DFT results

A C atom (bonded to 3 H and C; one of 5 alike) of intact adsorbed Ta(OEt)5 on α-cristobalite SiO2(101) with 4.9 single silanols per nm² (coverage 0.61 per nm²) was studied in r2SCAN ΔSCF on r2SCAN+rVV10 geometries (remark: not checked against measurements), where its core-level C 1s binding-energy shift (relative to C bonded to 3 H and C in gaseous Ta(OEt)5) equals -0.32 eV, its initial-state part of the C 1s shift (relative to C bonded to 3 H and C in gaseous Ta(OEt)5) equals 0.39 eV and its final-state (screening) part of the C 1s shift (relative to C bonded to 3 H and C in gaseous Ta(OEt)5) equals -0.71 eV.